According to r2SCAN, ordered HgS0.75Se0.25 (Pmn21) has a lattice constant a of 8.485 Å, a lattice constant b of 7.351 Å, a lattice constant c of 6.936 Å, a density of 7.504 g/cm³, a mean distance to the nearest neighbour of 2.583 Å and a mean distance from Se to its 4 nearest neighbours of 2.676 Å.
According to LDA, a chlorine-on-sulfur substitution (Cl(S)) (next to 5 Pb and 1 Sn) in Pb4SnS5 (C2/m) (1 in 15) (remark: doubtful: it includes the strain energy of another functional's geometry) has a substitution energy of -0.71 eV.
At the HSE06 level, an iron-on-rhodium substitution (Fe(Rh)) (11-fold site) in NbRh5Si (P4/mmm) (1 in 20) (remark: doubtful: it includes the strain energy of another functional's geometry) shows a substitution energy of 0.68 eV.
According to r2SCAN, a tin-on-indium substitution (Sn(In)) (site 4 of 6) in Au5Ag2In6Sb2 (P1) (1 in 12) has a substitution energy of 0.38 eV.
According to r2SCAN+SOC, an indium-on-tin substitution (In(Sn)) (next to 3 Si and 1 Sn) in ordered Sn0.1875Ge0.0625Si0.75 (Cm) (1 in 9) (remark: doubtful: it includes the strain energy of another functional's geometry) has a substitution energy of 0.14 eV.
According to r2SCAN, a neutral hafnium-site vacancy (V(Hf)) (site 1 of 2) in a sheet of Hf3PtS8 (36-atom cell) has a height between the outermost atoms of 3.086 Å, a mean outward shift of the defect site's first shell of neighbours of -0.071 Å and a largest shift of a host atom of 0.163 Å.
At the AM05 level, SrPt2Zn3 (P6/mmm) shows a density of states within about 0.4 eV of the Fermi level of 0.361 states/eV per atom.
According to r2SCAN+D3(BJ), a neutral As vacancy (site 4 of 4) in As8Te3 (C2/m) (33-atom cell) (remark: doubtful: the average over energy may be far from the value at the Fermi level itself, and can even change the other way) has a density of states within about 0.4 eV of the Fermi level of 0.268 states/eV per atom.
According to PBEsol, Pb2TiZrO6 (Pmm2) has a volume of 13.6 Å³ per atom.
At the SevenNet-0+D3(BJ) (machine-learned potential) level, a 2D sheet of YSI (Pmmn) (1 layer) shows a formation energy of -1.99 eV per atom.
At the PBEsol level, NaScAsPO7 (P1) shows an electron effective mass of 0.73 electron masses.
According to MS0, MgIrGe (P-62m) (remark: doubtful: it includes the strain energy of another functional's geometry) has a formation energy of -0.44 eV per atom.
At the HSE06 level, a neutral lanthanum antisite on the zinc site (La(Zn)) (8-fold site) in La2Au3Zn6 (P31m) (33-atom cell, from the pure elements) (remark: doubtful: it includes the strain energy of another functional's geometry) shows a formation energy of 1.14 eV.
At the PBEsol0 level, ordered CdS0.4Se0.6 (I-4m2) shows a theoretical widest gap near the Fermi level of 2.134 eV and a theoretical gap between filled and empty levels of 2.134 eV.
At the PBEsol level, a (11-20)-oriented surface of Cr4GeC2As (P-6m2) (5.9 Å film) shows a mean distance to the nearest neighbour of 2.055 Å, a distance between the film's outermost nuclei of 5.200 Å and a shortest distance between two atoms of 1.891 Å.
According to HSE06, a neutral arsenic-site vacancy (V(As)) in GaAsS3Se (P1) (36-atom cell) has a theoretical widest gap near the Fermi level of 1.032 eV, a theoretical gap between filled and empty levels of 1.030 eV, a net spin moment of the cell of 1 μB and a largest spin moment on one atom of 0.302 μB.